Simulation summary

Calculations on a sheet of ScTeCl with DFT (PBEsol) yield an electron affinity of 4.91 eV.
With DFT (PBE), we obtain for CaRuN2 (No. 160) a density of states within about 0.2 eV of the Fermi level of 0.422 states/eV per atom and a mean Fermi velocity of 2.858 10⁵ m/s.
Calculations on cotunnite-type CaH2 (Pnma) with HSE06@PBE yield a theoretical smallest direct gap of 5.035 eV.
Calculations on NiAs-type AlP (P63/mmc) (+1% biaxial strain in the (0001) plane, other dimensions held) with DFT-LDA yield a density of states within about 0.2 eV of the Fermi level of 0.160 states/eV per atom, a mean Fermi velocity of 6.185 10⁵ m/s, an energy relative to the unstrained cell of 2.590 meV/atom and a mean in-plane stress, positive in tension of 2.532 GPa.
With DFT (PBEsol), we obtain for Sn4C3Ge (P-4m2) (remark: without LO-TO splitting) a top optical phonon of 564 cm-1.
With DFT (PBE), we obtain for Mn5Pt2Pd3 (No. 10) ((010) plane strained biaxially by +3.6%) a density of states within about 0.2 eV of the Fermi level of 0.470 states/eV per atom, a spin polarisation near the Fermi level of -31.06 %, a largest spin moment on one atom of 3.968 μB, an energy relative to the unstrained cell of 26.91 meV/atom and a mean in-plane stress, positive in tension of 7.661 GPa.
With r2SCAN meta-GGA, we obtain for HfVN2 (No. 123) (remark: not the ground state) a net moment of 0.53 μB/atom.
When Cu2CdSnSe4 (I-42m) is measured, a = 5.834 Å (tetragonal) and the density is 5.78 g/cm³ (tetragonal, calculated from lattice parameters, X-ray). Calculations on stannite-type Cu2CdSnSe4 with r2SCAN meta-GGA yield a lattice constant a of 5.856 Å, a lattice constant c of 11.47 Å, a density of 5.691 g/cm³ and a mean distance to the nearest neighbour of 2.473 Å.
Calculations on SnTiSe4 (No. 164) with DFT-LDA yield an energy of formation of -0.74 eV/atom.
Calculations on NaRbNbSe2 (P3m1) with DFT (PBE) yield a density of 4.228 g/cm³, a mean distance to the nearest neighbour of 2.855 Å, a lattice constant a of 3.775 Å, a lattice constant c of 11.43 Å and a mean distance from the Rb site to its 3 nearest neighbours of 3.278 Å.
Calculations on TaAlN2 (No. 164) with SevenNet-l3i5 (machine-learned potential) (remark: without LO-TO splitting) yield a top optical phonon of 752 cm-1.
With DFT (PBEsol), we obtain for Mg3SeTe2 (No. 71) a density of 4.714 g/cm³, a mean distance to the nearest neighbour of 2.817 Å, a lattice constant a of 4.062 Å, a lattice constant b of 5.766 Å, a lattice constant c of 12.24 Å and a mean distance from the Mg site to its 6 nearest neighbours of 2.884 Å.